Cs2K2Na4SeTe3 (Pm) / B1WC (remark: doubtful: it includes the strain energy of another functional's geometry) / formation energy referenced to the P21/m phases of CsKNa2Te2 and CsKNa2Se2 10.04 meV per atom
CsKNa2SeTe (Pm) / LAK (remark: doubtful: it includes the strain energy of another functional's geometry) / formation energy referenced to the P21/m phases of CsKNa2Te2 and CsKNa2Se2 11.73 meV per atom